Calculated properties

[r²SCAN] Si2ON2 [Cmc21, #36], Mn_i defect (remark: this charge state isn't settled): distance from the Mn atom to its nearest neighbour, N (charge -3) = 2.09 Å